First-principles data

According to DFT (r2SCAN), Y2Al4InGaN8 in C2/m (remark: doubtful: it includes the strain energy of another functional's geometry) has an energy of mixing from YAl2InN4 and YAl2GaN4 in the P2/m structure of 6.497 meV/atom.